First-principles data

r2SCAN ΔSCF predicts that an O atom (of a hydroxyl; neighbours Ga at 1.86 Å (which has 4 O); H at 0.974 Å; 0.97 Å from the defect) at interstitial H (charge -1; as a hydroxyl; nearest metals Ga at 2.2 Å, Ga at 2.3 Å, Ga at 2.6 Å, Zn at 2.7 Å and Ga at 2.8 Å) in melt-quenched amorphous InGaZnO₄ (quench rate 270 K/ps) (remark: a learned potential made the glass; metals trap two of the electrons, and in HSE06 such forms are almost never as stable as charge +1; includes a lasting rearrangement of the glass; without the cell's charged background, about 0.2 eV higher per unit of positive charge) has a core-level O 1s binding-energy shift (relative to its element's mean in the defect-free film) of 1.00 eV.